Q: What does r²SCAN+rVV10 give for RhBr3 in C2/m?
A: The exfoliation energy is 15.1 meV/Å², the exfoliation energy is 65 meV/atom, the layer ionisation energy is 6.44 eV and the layer electron affinity is 4.63 eV.

Task: estimate the r²SCAN result for the (111) facet of TmBe$_{13}$ in Fm$\bar{3}$c (terminated by 3 Be over Be).
Answer: work function 4.61 eV

Q: What does r²SCAN give for the (10$\bar{1}$1) facet of DyMn$_6$Sn$_6$ in P6/mmm (terminated by 2 Sn over 3 Mn)?
A: The tensile surface stress averaged over directions is 0.9 N/m.

Q: What does PBE0 give for substitutional magnesium on the silicon site complexed with interstitial hydrogen in low quartz (silicon(IV) oxide) (remark: Mg_Si–H_i(-3) is lower with its parts further apart; the host may rearrange around Mg_Si–H_i(-3); Mg_Si–H_i(-3) may not be converged)?
A: The binding energy (positive if they attract) (Mg_Si(-2) + H_i(-1) → Mg_Si–H_i(-3)) is -1.38 eV.

Task: estimate the r²SCAN+rVV10 with HSE06 band edges result for N on Se's site in In3AsSe6 in P-1 (site 2i at 0.29 0.34 0.86) (remark: further charges may be stable).
Answer: unpaired electrons (charge 0) 1 and unpaired electrons (charge -1) 0.00

Task: estimate the r²SCAN result for the (112) surface of LiPd2Tl in I4/mmm (ending in LiPd2Tl over LiPd2Tl).
Answer: work function 4.07 eV

Task: estimate the r²SCAN result for the (100) facet of BaUTiO$_6$ in P2$_1$/c (terminated by Ba over O).
Answer: tensile surface stress averaged over directions -1.0 N/m

Q: What does r²SCAN give for the (001) surface of CoSi3P3 in P21 (ending in P over SiP)?
A: The outer atoms move out from slab middle (P) is -0.04 Å.

Q: What does r²SCAN give for the (110) facet of antifluorite diberyllium carbide (terminated by Be$_2$C over Be$_2$C, from the bulk band edges)?
A: The ionization energy is 4.71 eV.

Q: What does r²SCAN give for a dilute Ru solute in NbP in I41md (remark: it replaces Nb)?
A: The heat of solution at saturation is 1.14 eV and the change of volume is -4.9 Å³ per solute atom.

Q: What does HSE06 give for the (100) surface of Mg2HgZn2Se5 in I-4m2 (ending in Mg2HgZn2Se5 over Mg2HgZn2Se5, from the bulk band edges)?
A: The electron affinity is 4.16 eV.

Q: What does r²SCAN+rVV10 with HSE06 band edges give for interstitial Se in SiSe2 in P21/c (remark: further charges may be stable)?
A: The unpaired electrons (charge +1) is 1, the unpaired electrons (charge 0) is 0.00 and the unpaired electrons (charge -2) is 0.00.

Task: estimate the r²SCAN+U result for the (10$\bar{1}$0) facet of hexagonal perovskite rubidium nickel trichloride (terminated by Rb over Cl).
Answer: moment within spheres of topmost atoms (Ni) 1.67 μB

Q: What does r²SCAN+rVV10 give for the (10-2) surface of K2Mg(CO3)2·4H2O in P21/c (ending in H over K)?
A: The filled surface states above valence top is 0.38 eV and the tensile surface stress averaged over directions is -0.1 N/m.

Task: estimate the r²SCAN result for the (10$\bar{1}$2) facet of LaInWO$_6$ in P$\bar{3}$1c (terminated by O over 2 O).
Answer: filled surface states above valence top 0.38 eV and tensile surface stress averaged over directions 1.1 N/m

Task: estimate the r²SCAN result for a dilute Cr dopant in hexagonal Fe$_3$Sn (remark: it replaces Fe; with a chemical potential of 0.0 eV for the replaced atom).
Answer: heat of solution from its element 0.54 eV